Computed values

DFT-PBEsol gives Al3GaN4 (Pm-3m) a density of 4.988 g/cm³, a mean distance to the nearest neighbour of 2.049 Å, a lattice constant a of 4.098 Å, a mean distance from Al to its 6 nearest neighbours of 2.049 Å and a mean distance from Ga to its 6 nearest neighbours of 2.049 Å.
DFT-PBEsol predicts that Sc2In2GaN5 (Cm) has a density of 6.712 g/cm³, a mean distance to the nearest neighbour of 2.227 Å and a mean distance from Ga to its 6 nearest neighbours of 2.185 Å.
DFT-PBE gives ordered TlInI0.75Cl0.25Br (I4mm) a density of 5.861 g/cm³, a mean distance to the nearest neighbour of 3.319 Å, a lattice constant a of 8.256 Å, a lattice constant c of 16.73 Å, a mean distance from Cl to its 14 nearest neighbours of 3.859 Å and a mean distance from I to its 14 nearest neighbours of 3.877 Å.
DFT-r2SCAN predicts that SnZrO4 (I41/a) has a density of 6.616 g/cm³, a mean distance to the nearest neighbour of 2.006 Å, a lattice constant a of 5.088 Å, a lattice constant c of 10.63 Å, a mean distance from Zr to its 4 nearest neighbours of 2.134 Å and a mean distance from Sn to its 4 nearest neighbours of 1.981 Å.